First-principles data

formula, case, functional, remark, result
"clean Si(001)-2×1, strained by −1.5% in its plane", "reaction GeH4(g) → GeH3* + H* (dissociative adsorption) at the two atoms of one dimer (bare Si and bare Si), 2.29 nm² cell", r2SCAN+rVV10, this method missed its lab check on barriers, activation barrier from the adsorbed state 0.36 eV; E_TS relative to separated reactants -0.10 eV; reverse reaction barrier 2.27 eV
low-cristobalite SiO2(101) carrying 4.9 Si-H moieties per nm², "reaction SiMe3(NMe2) → SiMe3* + NMe2* (opening one of the surface's Si-O bonds; SiMe3(NMe2) = (dimethylamino)trimethylsilane), 1.63 nm² supercell", HSE06-D3(BJ)//r2SCAN+rVV10, r2SCAN+rVV10 missed its lab check on barriers, E_a from the adsorbed state 1.82 eV; E_TS relative to the separated reactants 1.30 eV
unmodified (-111) face of monoclinic-phase HfO2, "etch step Cl2(g) → Cl (on 1 Hf and 1 O) + Cl (on 1 Hf) (Cl2 breaking its Cl-Cl bond), 1.31 nm² surface cell", HSE06-D3(BJ)//r2SCAN+rVV10, not checked against measurements; a higher saddle may lie on the way; the saddle covers only a later part of the step, intrinsic activation energy (relative to the adsorbed reactant) 0.13 eV; transition state energy with respect to the separated reactants -0.53 eV
otherwise H-passivated 4H-SiC(000-1) surface with bilayer-high steps, "reaction C2H2(g) → C2H2* (addition to dangling bonds; one C atom bonds to the bare site) at a bare Si atom at a step's edge, co-adsorbed H on an adjacent Si, slab supercell with 2.62 nm² surface area per side", ωB97M-V//r2SCAN+rVV10 with a CCSD(T) cluster correction, r2SCAN+rVV10 missed its lab check on barriers; a lower path may exist, activation barrier from the adsorbed state 0.21 eV; E_TS relative to separated reactants -0.05 eV; reverse reaction barrier 1.09 eV; overall kinetic barrier (largest cumulative energy climb between any state and a later one) 0.21 eV
"GaAs(100)-(2×2), ending in As dimers with one H each", "etch step *AsH + HF(g) → F (on 2 Ga) + *AsH-H (HF splitting its H-F bond), 1.28 nm² cell", rev-vdW-DF2//r2SCAN+rVV10, not checked against measurements, "intrinsic activation energy (relative to the adsorbed reactant) 0.86 eV; transition state energy with respect to the separated reactants 0.60 eV; E_a,rev 0.88 eV"
(100)-(2×1) Si0.5Ge0.5 with one H on each dimer atom, "etch step (*Ge)2(*GeH)SiF + HF(g) + H2O(g) → (*Ge)2SiF2 + *GeH2 + H2O(g) (HF breaking the Si-Ge dimer bond, with H2O as the proton's relay), initial Si site coordination: 1 F at 1.61 Å + 3 Ge at 2.38/2.39/2.45 Å, A_cell = 1.22 nm²", RPBE//r2SCAN+rVV10, r2SCAN+rVV10 missed its lab check on barriers; a higher saddle may lie on the way; a lower path may exist; one random arrangement of the alloy; the saddle covers only a later part of the step, intrinsic activation energy (relative to the adsorbed reactant) 1.18 eV; transition state energy with respect to the separated reactants 0.91 eV
"Ge(100)-(2×1), with one OH and one H on each dimer, and every OH on the same side of the row", "reaction O-H* + GaMe3 → O-GaMe2* + CH4 (first ligand exchange), 1.28 nm² cell", ωB97M-V//r2SCAN+rVV10, r2SCAN+rVV10 missed its lab check on barriers, "activation barrier from the adsorbed state 1.21 eV; E_TS relative to separated reactants 0.12 eV; E_a,rev (from adsorbed products) 1.61 eV; ΔE‡_overall, largest rise from any state to a subsequent one, desorption step included 1.21 eV"
amorphous Si3N4 with 4.3 F and 4.3 NH per nm², "etch step (*N)SiF3 + HCl(g) → *NH + SiClF3(g) (HCl breaking the last Si-N back bond; once the site has reacted with 2 HF), at the Si that starts bonded to F at 1.57, F at 1.57, F at 1.58 and N at 1.68 Å, whose 1.68 Å bond breaks, 1.16 nm² cell", rev-vdW-DF2//r2SCAN+rVV10, "r2SCAN+rVV10 missed its lab check on barriers; its edge-sharing tetrahedra may be unusually reactive; one patch of a glass that a learned potential made; one site of one small amorphous model; the reference surface relaxed to a lower form; the surface is metastable, as it has a lower form", "energy barrier from the adsorbed reactants to the transition state 0.95 eV; TS energy relative to isolated reactants 0.63 eV; E_a,rev (from adsorbed products) 0.82 eV"